1. Ag2BeBr4 (space group I-42m, No. 121): hybrid DFT (HSE06) theoretical Eg 3.8 eV
2. B4NbZr (space group Pmmm, No. 47), 1/1 SL: HISS+SOC theoretical Eg 0.0 eV
3. AlS4W (space group P21/c, No. 14): DFT (LDA) (remark: doubtful: it includes the strain energy of another functional's geometry) E_f -0.7 eV/atom
4. scheelite LuNbO4 (space group I41/a): hybrid DFT (HSE06) theoretical Eg 5.5 eV
5. MgS5SeZn5 (space group P3m1, No. 156): PBEsol+D3(BJ) theoretical Eg 1.6 eV
6. Ag2CdGeS2Te2 (space group Fmm2): DFT (LDA) lowest ω_opt(Γ) (< 0 if imaginary) 13.96 1/cm
7. Al2Ti5 (space group C2/m, No. 12), at 6 gigapascals: DFT (r2SCAN) (remark: doubtful: the average over energy may be far from the value at the Fermi level itself, and can even change the other way) DOS within ~0.2 eV of EF 0.910 states/eV per atom
8. BiI6In2Li (space group R3, No. 146): DFT (r2SCAN) average volume per atom 46 Å³ per atom